First-principles data

| Crystal | Case | Method | Remark | ⟨d⟩ of the stretching bonds [angstrom] |
|---|---|---|---|---|
| α-cristobalite SiO2(101) with 4.9 single silanols per nm² | band of the Hf-O stretch of O bonded to Hf and Mg (one mode per cell) at the reacting site after the step Mg-O-H* + Hf(NMe2)4 → Mg-O-Hf(NMe2)3* + HNMe2 (earlier: MgCp2 binds at O-H and loses Cp as CpH, then H2O replaces the grafted group's Cp with OH, releasing CpH), 1.6 nm² cell | rev-vdW-DF2 | the product may have lower forms | 1.902 |